an independent-particle absorption spectrum with spin-orbit coupling (PBE, with HSE06's shift) run on rhombohedral TaBiBa2O6, gap: HSE06, wavelength: 589, thickness: 500 finished: Abbe number with spin-orbit coupling = 14.1